Simulation summary

Compound & Space group & System & Method & Remark & Result \\
\hline
adsorbed TaNCl4 species on the N-terminated (10-11) facet of ε-phase TaN & - & - & rev-vdW-DF2 & this method missed its lab check; some starts fell apart, so it may be short-lived & energy of formation from Ta(s), HCl(g), NH3(g) and H2(g) -7.15 eV \\
bare Ru(0001) slab & - & surface Ru atom (bonded to H and 9 Ru; level with the adsorbate-free surface's top heavy atom) beside reacted SiMe3(OEt) (split into C4H11OSi (on Ru) and CH3 (on Ru)), at a coverage of 0.99/nm² & r2SCAN on r2SCAN+rVV10 geometries & other products may be lower & ground-state Bader charge of Ru -0.01 e; Bader atomic charge q(Ru) in the core-hole final state, hole charge counted -0.29 e \\
4H-SiC & #186 & point defect F_C, lattice site of multiplicity 2 and Wyckoff letter b, bonded to 4 Si, bond lengths averaging 1.88 Å & DD-RSH-CAM & - & shortest F–Si separation, defect charge +2 1.80 angstrom; F dopant offset from the lattice site at q = +2 0.49 angstrom; shortest F–Si separation, defect charge +1 1.74 angstrom; F dopant offset from the lattice site at q = +1 0.79 angstrom; shortest F–Si separation, defect charge 0 1.64 angstrom; F dopant offset from the lattice site at q = 0 0.78 angstrom \\
aqueous [WO2Cl(OH)(H2O)2] complex & - & octahedral, S = 0 & B3LYP-D4/C-PCM with 12 explicit outer waters & - & mean W–Cl bond distance 2.442 angstrom; mean distance from tungsten to its oxo oxygen atoms 1.735 angstrom; mean bond length ⟨W–OH⟩ 1.904 angstrom; average W–Ow bond distance 2.290 angstrom; no. of H-bonds donated to outer H₂O 5; number of hydrogen bonds accepted from outer-sphere water molecules 3 \\